Calculations on Cr(C3H6O)2(SCN)2 [#2] with r2SCAN+rVV10 yield a B/G of 2.35, a v_l of 3.60 km/s, a transverse elastic wave velocity v_t of 1.87 km/s, a mean sound velocity v_m of 2.10 km/s, a Debye characteristic temperature of 279 K and a κ_L,min of 0.82 W m-1 K-1. Calculations on RhPd5Pt4 [C2/m] with r²SCAN yield a plasma energy of 5.50 eV, a root-mean-square Fermi velocity of 3.50 ×10⁵ m/s, an electrical resistivity times electron MFP of 6.85 ×10⁻¹⁶ Ω m², a lowest plasma frequency ω_p of 4.87 eV, a plasma frequency along the direction where it is highest of 6.29 eV and a ρ_0λ along the best axis of 5.20 ×10⁻¹⁶ Ω m². Calculations on NiGeF6 [R-3] with r2SCAN+U yield an occupation n_2p per F atom of 5.6 and a centroid of the occupied F 2p PDOS (E_VBM = 0) of -2.81 eV. With r²SCAN, we obtain for Mo5PdRh6 [#71] a DOS(E_F) of 0.60 per eV per atom. Calculations on CoTe5Y6 [#12] with HSE06 yield a theoretical minimum direct energy gap of 0.19 eV. Calculations on F6Rb2SbTl [#146] with r²SCAN yield a shortest Sb–F distance of 2.01 Å, a shortest Tl–F distance of 2.55 Å and a shortest Rb–F distance of 2.75 Å. With r²SCAN, we obtain for AgCaSrZn [#216] a CIELAB lightness L* of 68, an a* coordinate in CIELAB color space of 13, a b* value of -12 and a chroma C* of 17. Calculations on Al2CoHf3Zr3 [#189] with r²SCAN yield a mean Bader charge on hafnium atoms of 0.82 e, a mean Bader charge on zirconium atoms of 0.89 e, a mean Bader charge on cobalt atoms of -2.24 e and a mean Bader charge on aluminum atoms of -1.45 e. Calculations on calcium ferrite-type strontium scandate with r²SCAN yield a 44 component of the elastic stiffness tensor in Voigt notation of 92.2 GPa, a 55 component of the elastic stiffness tensor in Voigt notation of 86.8 GPa and a 66 component of the elastic stiffness tensor in Voigt notation of 82.0 GPa. Calculations on LaRhAs2 [Cmcm] with r²SCAN yield an interband contribution to ε_2 at 0.5 eV of 56, an interband contribution to ε_2 at 0.75 eV of 30, an interband contribution to ε_2 at 1 eV of 24, an interband contribution to ε_2 at 1.25 eV of 16, an interband contribution to ε_2 at 1.5 eV of 14 and an interband contribution to ε_2 at 2 eV of 16. Calculations on C3Cr4Ge3Ti2 [#15] with r²SCAN yield a mean atoms-in-molecules (AIM) basin volume for Ti of 8.9 Å^3, a mean atoms-in-molecules (AIM) basin volume for Cr of 9.4 Å^3, a mean atoms-in-molecules (AIM) basin volume for Ge of 18.6 Å^3 and a mean atoms-in-molecules (AIM) basin volume for C of 11.0 Å^3. Calculations on RbCaGaF6 [Imma] with r²SCAN yield an unsigned quadrupole coupling constant (QCC) of Ca of 4.78 MHz, a max. NQR freq. (Ca) of 0.924 MHz, a Ga-site V_zz of 7.27 ×10²¹ V/m², an EFG asymmetry parameter η at the Ga site of 0.02, an unsigned quadrupole coupling constant (QCC) of Ga of 30.1 MHz and a max. NQR freq. (Ga) of 15.0 MHz.